rev-vdW-DF2 gives SiH3(NMe2) adsorbed on bare C54-TiSi2(001) (coverage 0.64 per nm², intact) (remark: not checked against measurements; the thin slab distorts; the surface is metastable, as it has a lower form) an Ead (negative values indicate attraction to the surface) of -1.64 eV.
RPBE-D3//r2SCAN+rVV10 gives Si2Cl6 adsorbed on amorphous SiO2 with 4.1 Si-CH3 per nm² (coverage 0.69 per nm², intact) (remark: not checked against measurements; one small patch, and a learned potential made the glass) an Ead (negative values indicate attraction to the surface) of -0.54 eV.